When an O atom (neighbours Zn at 1.87 Å (which has 3 O), Zn at 1.95 Å (4 O), Ga at 2.04 Å (3 O); 2.96 Å from the defect) at an O vacancy (charge 0; the missing O was bonded to 1 In and 2 Ga; nearest metals Ga at 1.5 Å, In at 1.9 Å, Ga at 2.7 Å, Zn at 3.2 Å and Zn at 3.3 Å) in InGaZnO4 (amorphous, low density, 4.75 g/cm³) (1 eV broadening, energy scale calibrated to ZnO's measured peak) is calculated with r²SCAN with half a core hole (remark: such values missed their lab check; a learned potential made the glass), the O K-edge absorption onset at a cross section of 0.25 Mb is 531.51 eV, the E_centroid (O K-edge XAS, 528–548 eV) is 538.60 eV, the energy position of peak 1 of 5 in the O K-edge X-ray absorption near-edge structure is 533.2 eV, the O K-edge absorption peak energy (2nd of 5 peaks) is 536.6 eV, the O K-edge photoabsorption peak location (no. 3 of 5) is 538.9 eV and the energy of the 4th of 5 peaks in the oxygen K-edge X-ray absorption spectrum is 544.3 eV.